Calculated properties

Formula & Space group & System & Method & Lattice constant a [Å] & Lattice constant b [Å] & Lattice constant c [Å] & Mean distance from the doped site to its nearest neighbour [Å] & Change in volume per atom [%] \\
\hline
AgCNS & Pnnm & Ge substituting for N, 1 in 8 & HSE06 & 7.432 & 11.78 & 4.213 & 1.785 & 4.617 \\